compound & symmetry & system & functional & remark & result \\
\hline
BaPd2Si & P6_3/mmc, no. 194 & - & r2SCAN & - & DOS within ~0.2 eV of EF 0.580 states/eV per atom \\
Nb5WCo4 & P4/mmm, no. 123 & +1.5% strain along [001], no Poisson relaxation & HSE06 & - & DOS within ~0.2 eV of EF 0.690 states/eV per atom; E_strained − E_unstrained 4.056 meV atom⁻¹; axial stress under uniaxial loading (tensile positive) 5.771 GPa \\
Fe4CoPd3 & P4/mmm, no. 123 & - & HISS & - & DOS within ~0.2 eV of EF 0.281 states/eV per atom; spin polarization near EF -32.87 %; max. atomic spin moment ms 3.528 μB \\
VReSe2Te2 & P-6m2, no. 187 & - & rev-vdW-DF2 & - & DOS within ~0.2 eV of EF 0.610 states/eV per atom; spin polarization near EF -24.00 %; max. atomic spin moment ms 0.773 μB \\
face-centered cubic iridium & - & - & PBEsol & - & DOS within ~0.2 eV of EF 0.899 states/eV per atom; Fermi velocity averaged over the Fermi surface 7.988 10⁵ m/s \\
TiNbZn4 & F-43m, no. 216 & - & PBEsol & - & DOS within ~0.2 eV of EF 1.108 states/eV per atom \\
Mg4RhPd2Ag & R-3m, no. 166 & (11-20) biaxial strain, ε∥ = +3%, ε⊥ = 0 & PBEsol & - & DOS within ~0.2 eV of EF 0.431 states/eV per atom; E_strained − E_unstrained 18.48 meV atom⁻¹; ⟨σ∥⟩ (tension positive) 5.868 GPa \\
Cs3In3As2 & R-3m, no. 166 & at the lattice parameters of Cs3Li3As2 & LDA & - & DOS within ~0.2 eV of EF 1.062 states/eV per atom \\
bismuth monotelluride & P6_3/mmc, no. 194 & - & r2SCAN & doubtful & DOS within ~0.2 eV of EF 0.820 states/eV per atom; energy relative to the rock-salt phase 188.3 meV atom⁻¹ \\
TaAu2Pd & Pmmn, no. 59 & - & WC & - & DOS within ~0.2 eV of EF 0.535 states/eV per atom \\
Hf2S & P63/mmc & - & r2SCAN+rVV10 & doubtful & DOS within ~0.2 eV of EF 0.421 states/eV per atom \\
Ti2NbS3Te3 & P3m1 & on the lattice of Hf2NbS3Te3 & r2SCAN+D3(BJ) & - & DOS within ~0.2 eV of EF 0.688 states/eV per atom \\
RhCo2Ir2Al5 & P4/mmm, no. 123 & at the lattice parameters of RhCo2Ni2Al5 & LAK & - & DOS within ~0.2 eV of EF 0.166 states/eV per atom; spin polarization near EF 40.08 %; max. atomic spin moment ms 0.623 μB \\
HfRh5 & Cmmm, no. 65 & - & PBEsol & - & DOS within ~0.2 eV of EF 1.145 states/eV per atom; Hill-averaged shear modulus GH 133.9 GPa; polycrystalline Young's modulus (Hill) 342.5 GPa; Poisson's ratio νH in the Hill approximation 0.279; longitudinal acoustic velocity (polycrystalline average) 5.724 km s⁻¹; speed of sound (shear waves, polycrystal) 3.171 km s⁻¹ \\
Zr2CoPtCu2Al2 & P-4m2, no. 115 & - & PBEsol & - & DOS within ~0.2 eV of EF 0.663 states/eV per atom \\
AgLaPt2Al2 & P-3m1, no. 164 & - & HSE06 & - & DOS within ~0.2 eV of EF 0.507 states/eV per atom \\